formula & symmetry & system & functional & remark & theoretical band gap [eV] \\
\hline
Al1 B1 O3 & C2/c & - & PBE0 & - & 9.4 \\
Sc2 Se1 Te2 & Cmc2$_1$ & - & r2SCAN+rVV10 & - & 0.4 \\
Cd1 K4 P2 & R-3m & start: r²SCAN & GW (G₀W₀@r2SCAN) & - & 1.9 \\
Br1 Cu4 I3 & I-42m & - & HSE06 & - & 2.5 \\
Bi2ZrO5 & P42/n & - & r2SCAN+rVV10 & - & 2.1 \\
LiFe(SO4)F & C2/c & - & r2SCANh & - & 3.2 \\
Sr3CaH6F2 & Pm & - & HSE06 & - & 4.6 \\
La1 Ni2 Te5 Y1 & P4mm & - & r2SCAN+rVV10 & - & 0.0 \\
Ni1 O4 Sc2 & P4$_1$22 & - & r2SCAN+U & - & 4.1 \\
Al3 Cr1 Ru1 & P4/nmm & - & r²SCAN & - & 0.0 \\
B1 W4 & Imm2 & - & r²SCAN & - & 0.0 \\
As3 P1 Sn2 Zn2 & C2 & - & r2SCAN+rVV10 & - & 0.6 \\
Ge1 Se5 V2 & C2/m & - & r2SCAN+rVV10 & - & 0.1 \\
PtHfIrO6 & P21/c & - & r2SCAN+rVV10 & - & 0.0 \\
Ba2 Cl4 K2 S1 & Cm & - & r²SCAN & - & 2.6 \\
La2SnO5 & Pnma & - & r2SCAN+rVV10 & - & 3.5 \\
Co2 F2 Mg1 O10 Si4 & P1 & - & r2SCAN+U+rVV10 & - & 3.6 \\
Sr2PtH2I2 & P-3m1 & - & HSE06 & - & 2.1 \\
Sr2MgRhO6 & I4/m & - & HSE06 & - & 1.1 \\
LaYGa2O6 & C2/c & - & r²SCAN & - & 4.0 \\
S6 Sb2 Si3 & P-1 & - & DD-RSH-CAM with spin-orbit coupling & - & 1.7 \\
Ta2SiO7 & Cccm & - & r2SCAN+rVV10 & - & 3.5 \\
Mg2Ta2O5 & P-1 & - & r²SCAN & - & 0.0 \\
Ge1 Mn1 Ti1 & P-62m & - & PBEsol & - & 0.0 \\
S3 Se3 Tm1 Y3 & I2$_1$3 & - & HSE06 & 4f levels left out & 2.8 \\
Al2 N5 P1 Zn2 & P2$_1$ & - & r2SCAN+rVV10 & - & 3.8 \\
MnPd & P4/mmm & - & r²SCAN & - & 0.0 \\
Fe2 Li2 O9 Ru2 & P3c1 & - & HSE06 & - & 2.1 \\
Cu1 Mg1 Mo2 N3 & P-6m2 & - & r²SCAN & - & 0.0 \\
In2 Pb1 S4 & Pnma & - & HSE06 & - & 2.1 \\
K3BSe3 & P21/m & - & r2SCAN+rVV10 & - & 2.5 \\
Na3PbTi2(CN2)6 & R3 & - & r²SCAN & - & 0.0 \\